formula  system  method  remark  rigid-layer shear mode frequency [1/cm]  rigid-layer compressional mode frequency [1/cm]
a bilayer of α-In2Se3-type Al2Te3 (fourfold side down) on α-In2Se3-type Al2Te3 (fourfold side up) in AcBbA CbBaC stacking  sites lettered from the bottom, anions in capitals  rev-vdW-DF2  not checked against measurements  12.5  20.5
AbC BcA parallel bilayer of CdI2-structured ZnBr2  stacking listed bottom to top, anions in uppercase  optB86b-vdW  not checked against measurements  13.1  28.7